{"formula": "Ta3Te2", "sg": "I4/mmm", "xc": "anisotropic Eliashberg theory in PBEsol, with spin-orbit coupling", "Tc within anisotropic Migdal-Eliashberg theory (SOC included) [K]": 0.8}
{"formula": "LiSb2Te4", "sg": "R-3m", "xc": "anisotropic Eliashberg theory in PBEsol, with spin-orbit coupling", "Tc within anisotropic Migdal-Eliashberg theory (SOC included) [K]": 0.4}